With PBE+U, we obtain for cubic EuRu4P12 (Im-3, #204) a lattice parameter a of 8.099 Å. Experiment gives EuRu4P12 (Im-3) a = 8.041 Å (filled skutterudite).